First-principles data

SiI<sub>3</sub>N(CH<sub>3</sub>)<sub>2</sub>* dissociation to N(CH<sub>3</sub>)<sub>2</sub>* and SiI<sub>3</sub>* on the Si termination of ZrSi<sub>2</sub>(021) (c < a < b setting) / optB88-vdW//rev-vdW-DF2 (remark: the same calculation in rev-vdW-DF2 missed its lab check; the path may rise further; only an estimate, as no saddle converged) / energy barrier for the surface reaction from the adsorbed initial state: 0.01 eV / saddle-point energy with respect to the gaseous reactant: -1.13 eV
PF* → F* + P* on Si-terminated CoSi<sub>2</sub>(111) / r²SCAN+rVV10//rev-vdW-DF2 (remark: the same calculation in rev-vdW-DF2 missed its lab check) / energy barrier for the surface reaction from the adsorbed initial state: 0.44 eV
dissociation of adsorbed SiF<sub>3</sub>I into adsorbed SiF<sub>3</sub> and an adsorbed I atom on Si-terminated MnP-type RhSi(011) (axes b < a < c) / optB88-vdW//rev-vdW-DF2 (remark: the same calculation in rev-vdW-DF2 missed its lab check) / energy barrier for the surface reaction from the adsorbed initial state: 0.46 eV / saddle-point energy with respect to the gaseous reactant: -0.07 eV
the reaction SiH* → H* + Si* on Ni/Si-terminated NiSi(010) (axes b < a < c) / rev-vdW-DF2 (remark: this method missed its lab check) / energy barrier for the surface reaction from the adsorbed initial state: 0.12 eV
dissociation of adsorbed MoI<sub>2</sub> into adsorbed MoI and I on Mo(110) / r²SCAN+rVV10//rev-vdW-DF2 (remark: the same calculation in rev-vdW-DF2 missed its lab check; a bond is so stretched that an adsorbate may be little more than its pieces) / energy barrier for the surface reaction from the adsorbed initial state: 0.41 eV
PF<sub>3</sub>* → PF<sub>2</sub>* + F* on Al/Ni-terminated NiAl(110) / RPBE//rev-vdW-DF2 / energy barrier for the surface reaction from the adsorbed initial state: 0.80 eV / saddle-point energy with respect to the gaseous reactant: 0.30 eV
dissociation of adsorbed COH into adsorbed CO and H on Ni(111) / RPBE//rev-vdW-DF2 / energy barrier for the surface reaction from the adsorbed initial state: 1.08 eV
splitting of chemisorbed SiClI into adsorbed SiCl and an iodine adatom on Si-terminated WSi<sub>2</sub>(112) with the tetragonal structure / rev-vdW-DF2 (remark: this method missed its lab check; the saddle is mainly another motion than the bond's breaking) / energy barrier for the surface reaction from the adsorbed initial state: 0.06 eV
the reaction CH3NH* → CH2NH* + H* on Al/Co-terminated CoAl(110) / RPBE//rev-vdW-DF2 / energy barrier for the surface reaction from the adsorbed initial state: 0.61 eV
Co(CH<sub>2</sub>CHCH<sub>2</sub>)(CO)<sub>2</sub>(a) → Co(CO)<sub>2</sub>(a) + CH<sub>2</sub>CHCH<sub>2</sub>(a) on the cobalt (0001) surface / r²SCAN+rVV10//rev-vdW-DF2 (remark: the same calculation in rev-vdW-DF2 missed its lab check; its magnetic state may differ from rev-vdW-DF2's) / energy barrier for the surface reaction from the adsorbed initial state: 0.37 eV
Cl loss from SiClOC(CH<sub>3</sub>)(CHC(CH<sub>3</sub>)(O))* to form SiOC(CH<sub>3</sub>)(CHC(CH<sub>3</sub>)(O))* + Cl* on PtSi(011) (Si-terminated, axis convention b < a < c) / r²SCAN+rVV10//rev-vdW-DF2 (remark: the same calculation in rev-vdW-DF2 missed its lab check) / energy barrier for the surface reaction from the adsorbed initial state: 0.54 eV
dissociation of adsorbed CH<sub>3</sub>C(CH<sub>2</sub>)O into adsorbed CH<sub>3</sub>C(CH)O and H on Cu(111) / r²SCAN+rVV10//rev-vdW-DF2 (remark: the same calculation in rev-vdW-DF2 missed its lab check) / energy barrier for the surface reaction from the adsorbed initial state: 1.07 eV
the reaction cyclo[CH2CH2CH2CH2CH2]* → cyclo[CH2CH2CH2CH2CH]* + H* on Al-terminated Al3Ti(110) / RPBE//rev-vdW-DF2 (remark: the reactant is unbound in this method, so this means little) / energy barrier for the surface reaction from the adsorbed initial state: 1.76 eV
Al(CH<sub>3</sub>)F<sub>2</sub>* dissociation to AlF<sub>2</sub>* + CH<sub>3</sub>* on RuAl(100)-Al / optB88-vdW//rev-vdW-DF2 (remark: the same calculation in rev-vdW-DF2 missed its lab check) / energy barrier for the surface reaction from the adsorbed initial state: 1.46 eV / saddle-point energy with respect to the gaseous reactant: -1.03 eV
IrF* dissociation into Ir* + F* over Si-terminated IrSi(011) (axis order b < a < c) / RPBE//rev-vdW-DF2 (remark: the saddle has no imaginary mode on a rigid slab; an earlier saddle may be higher) / energy barrier for the surface reaction from the adsorbed initial state: 0.46 eV
the reaction SiF3I* → SiF3* + I* on Si-terminated NbSi2(10-12) / RPBE//rev-vdW-DF2 (remark: the reactant is unbound in this method, so this means little) / energy barrier for the surface reaction from the adsorbed initial state: 0.22 eV